rev-vdW-DF2 with HSE06 band edges run on ZnTe, fluorine substitutional on tellurium (FTe), using elemental reference phases for the atomic chemical potentials (remark: not checked against measurements) finished: defect formation energy at mid-gap = -1.15 eV, lowest-formation-energy charge state at midgap = -1 e
hybrid DFT (HSE06) run on rhombohedral GeTe, interstitial sodium atom (Na_{i}), using elemental reference phases for the atomic chemical potentials (remark: a lower state may be missing; not checked against measurements) finished: defect formation energy at mid-gap = 0.50 eV, lowest-formation-energy charge state at midgap = 1 e, E_form at the VBM (q = +1) = 0.14 eV
r2SCAN with HSE06 band edges run on zinc-blende GaP (F-43m), interstitial Si, with the pure elements as reservoirs (remark: a lower state may be missing; not checked against measurements) finished: defect formation energy at mid-gap = 4.74 eV, lowest-formation-energy charge state at midgap = 2 e
hybrid DFT (HSE06) run on rutile GeO2 (P4_2/mnm), interstitial hydrogen atom (H_{i}), using elemental reference phases for the atomic chemical potentials (remark: not checked against measurements) finished: defect formation energy at mid-gap = -0.37 eV, lowest-formation-energy charge state at midgap = 1 e, E_form at the VBM (q = +1) = -2.27 eV